Computed values

Formula; System; Functional; Conduction band minimum below the vacuum level [eV]
Sb2 Sn1 Te4; 2D sheet, two layers, parallel, Te over Sb; DFT-LDA; 4.55